Compound  Space group  Functional  Average QTAIM charge of Zr [e]  Average QTAIM charge of Cu [e]  Average QTAIM charge of C [e]
C1 Cu1 Zr3  Cmcm  r²SCAN  1.35  -1.78  -2.27